First-principles data

| compound | system | theory | theoretical energy band gap [eV] |
|---|---|---|---|
| NiPd2 | slab cut parallel to the (001) plane, slab thickness ca. 12 Å, Miller indices {110} referred to the underlying cubic lattice | HSE | 0.0 |